[WC] TiMnPtIn (F-43m, cubic) (remark: doubtful: it includes the strain energy of another functional's geometry): formation energy per atom = -0.31 eV/atom
[DFT-HSE06] MgIn₂SnAs₄ (P1, triclinic): formation energy per atom = -0.38 eV/atom